Calculated properties

PET-OMAD-S (machine-learned potential) gives Ag substituting for Nb in Nb2C (P-3m1) (1 in 18) a substitution energy E_sub of 3.02 eV. GGA-PBEsol gives a neutral Se vacancy (next to 3 Cu and 1 Pd) in PdCu2Se4 (Imma) (28-atom cell, from the pure elements) an E_form of 0.96 eV. HSE gives Cu substituting for Au in LaYAuZn (F-43m) (1 in 8) a DOS near E_F (about ±0.4 eV) of 0.657 states/eV per atom. rev-vdW-DF2 predicts that a neutral vacancy on the hafnium sublattice in a sheet of Hf2TiTe6 (supercell size: 27 atoms, reference: pure elements) (remark: doubtful: it includes the strain energy of another functional's geometry) has an E_form of 4.28 eV. r²SCAN+SOC predicts that yttrium-site strontium in CaYIn6 (No. 123) (1 of 4 replaced) has a DOS near E_F (about ±0.4 eV) of 0.448 states/eV per atom. r²SCAN+D3(BJ) gives the (001) surface of CeO (Fm-3m) (14.8 Å film) a DOS near E_F (about ±0.2 eV) of 1.417 states/eV per atom. GGA-PBEsol predicts that Au substituting for Ga in HfCuGaAl (Pmmm) (1 in 8) has a substitution energy E_sub of 0.34 eV. HSE gives a slab cut parallel to the (010) plane of TiIr (thickness ≈ 8 Å, indexed as {110} in the underlying tetragonal cell, Pt substituted for the outermost Ir) a calculated E_g of 0.00 eV. TPSS predicts that indium-site rhenium in indium vanadate-V (1 of 4 replaced) (remark: doubtful: it includes the strain energy of another functional's geometry) has a substitution energy E_sub of 1.51 eV. r²SCAN predicts that FeRh4Ni (No. 6) has a unit cell dimension a of 2.680 angstrom, a cell length b of 4.255 angstrom, a c lattice constant of 7.071 angstrom, a mass per unit volume of 11.04 g/cm³, a nearest-neighbor distance averaged over all atoms of 2.611 angstrom and an average distance d_avg from Fe to the 12 nearest atoms of 2.644 angstrom. GGA-PBEsol gives the Rh2InSn (100) surface (No. 139) (8.7-Å-thick slab) a surface energy of 1.07 J/m². r²SCAN predicts that Au7GaSn2Sb2 (No. 139) has a unit cell dimension a of 4.100 angstrom and a c lattice constant of 32.40 angstrom. GGA-PBEsol predicts that the Sc4RhInGa2 (10-10) surface (No. 166) (5.5-Å-thick slab) has a calculated E_g of 0.00 eV. HSE predicts that O substituting for N in Zr4AlN2 (Cmcm) (1 in 8) has a DOS near E_F (about ±0.4 eV) of 0.343 states/eV per atom. HSE12s gives Sr8Ta4PN11 (C2) a calculated max. energy gap near E_F of 3.002 eV and a calculated energy gap between occupied and unoccupied states of 3.002 eV. r²SCAN gives a neutral As vacancy (site 1 of 2) in La4BiAs2Se (P2/m) (32-atom cell) a DOS near E_F (about ±0.4 eV) of 0.415 states/eV per atom. r²SCAN predicts that HfNb3CN2 (No. 5) has a DOS near E_F (about ±0.4 eV) of 0.383 states/eV per atom. HLE17 gives aluminum-site tungsten (15-fold site) in Fe3Al2Si3 (No. 2) (1 of 8 replaced) (remark: doubtful: the moment doesn't fit the electron count, so bands are partly filled on this k-mesh) a total spin moment m_s of the cell of 2.892 μB and a maximum local spin moment of 1.735 μB. r²SCAN gives Mn substituting for In in wurtzite InN (P63mc) (12.5% Mn) a total spin moment m_s of the cell of 3.984 μB and a maximum local spin moment of 3.522 μB. HSE predicts that MgCr5Te8 (F-43m) has a calculated E_g of 0.00 eV. rVV10 predicts that sulfur-site antimony in beta-gallium(II) sulfide (No. 194) (1 of 16 replaced) (remark: doubtful) has a calculated max. energy gap near E_F of 0.737 eV. As measured, undoped GaS (P63/mmc) has a band gap of 2.5 eV. r²SCAN gives aluminum-site ruthenium in rhombohedral perovskite lanthanum aluminate (with 7.14% ruthenium) a total spin moment m_s of the cell of 1 μB and a maximum local spin moment of 0.643 μB. r²SCAN predicts that TiPt3Cu2 (No. 10) has a unit cell dimension a of 3.934 angstrom, a cell length b of 3.609 angstrom, a c lattice constant of 6.222 angstrom, a mass per unit volume of 15.06 g/cm³, a nearest-neighbor distance averaged over all atoms of 2.667 angstrom and an average distance d_avg from Cu to the 12 nearest atoms of 2.708 angstrom. PBEsol+DMFT gives D019 MoCo3 (No. 194) a long-time d-shell moment in the paramagnet (maximum over sites) of 0.229 μB and a max. instantaneous d moment of 1.765 μB. Stillinger-Weber (force field) gives CdHg2Zn3Te6 (No. 157) a bulk modulus B_0 of 48 GPa. GGA-PBEsol gives AgAu2VSe4 (P-42m) (remark: doubtful: the cell and its end members may not have kept one structure) a formation energy referenced to the P-43m phases of Au3VSe4 and Ag3VSe4 of -0.078 meV/atom. HSE predicts that the Pd4Cu5 (100) surface (No. 139) (8.0-Å-thick slab) has a DOS near E_F (about ±0.2 eV) of 0.324 states/eV per atom. r²SCAN predicts that MgSbAs (No. 36) has an average distance d_avg from As to the 7 nearest atoms of 3.028 angstrom. SOGGA11 predicts that Cu4Rh2Al9 (No. 146) has a volume of 15.6 Å³/atom. HISS gives the CdZn4S2Te3 (010) surface (No. 8) (6.2-Å-thick slab) a calculated minimum direct band gap of 3.132 eV. GGA-PBEsol predicts that a neutral Y vacancy in YAgAl (P31m) (54-atom cell) has a DOS near E_F (about ±0.4 eV) of 0.598 states/eV per atom. r²SCAN predicts that a neutral vacancy on the hafnium sublattice in HfTiCu2Ge4 (No. 99) (32-site supercell) has a mean outward displacement of first-shell atoms from the defect site of -0.037 angstrom and a maximum atomic displacement in the host lattice of 0.076 angstrom.